Ni8O7(O2) (space group R-3m); r2SCAN+U+rVV10; mean atomic volume: 9.1 A^3/atom